According to r2SCAN, Pd at the Σ13 (510) symmetric tilt grain boundary about [001] in fcc Cu (one solute atom per 0.98 nm²) (remark: this method missed its lab check) has a segregation energy at the most stable site, relative to a substitutional site in bulk Cu (negative = favorable segregation) of -0.50 eV.